Compound  Space group  System  Method  Result
Ba2PbZrO6  P4/mmm, no. 123  -  DFT-PBEsol  electron effective mass 0.30 mₑ
LaYGa2O6  P4/mmm, no. 123  P = 6 GPa  DFT-PBE  cell volume per atom 11.3 Å³/atom
SnGeSi2O8  Cmm2, no. 35  uniaxial [100] strain of +3.6%, laterally clamped  HSE06@PBE  calculated band gap 3.94 eV
TiNiCu2Al8  P422  -  TPSS  DOS near E_F (about ±0.4 eV) 0.443 states/eV per atom